[LAK on r2SCAN geometries] non-crystalline InGaZnO₄, H atom (neighbours In at 1.84 Å (which has 4 O), Zn at 2.13 Å (5 O); nearest O at 2.65 and 2.76 Å) at an O vacancy holding one H (charge -1; as H on metal; the missing O was bonded to 1 In, 2 Ga and 1 Zn; nearest metals Ga at 2.0 Å, Zn at 2.0 Å, Ga at 2.2 Å, In at 2.4 Å and Zn at 3.3 Å) (remark: such values missed their lab check, which had only other elements; a learned potential made the glass; it may ionize in a larger cell; metals trap two of the electrons, and in HSE06 such forms are almost never as stable as charge +1): ²H quadrupolar coupling constant (C_Q) = 0.048 MHz, EFG asymmetry parameter η = 0.12